[DD-PBE0 on HSE06 geometries] diamond cubic silicon (Fd3̄m), carbon–gold defect pair (CSi–AuSi), charge 0, spin 1/2, about Cs symmetry, nucleus: Au with 1 C at 2.23 Å and 3 Si at 2.47 to 2.52 Å, part of the defect, 2.52 Å from the atom with the most spin (remark: transition-metal guests' couplings missed their lab check; the orbital term is left out, and may be large): isotropic ¹⁹⁷Au hyperfine coupling a = -29.6 MHz, axial ¹⁹⁷Au hyperfine coupling b (A∥ = a + 2b) = 15.3 MHz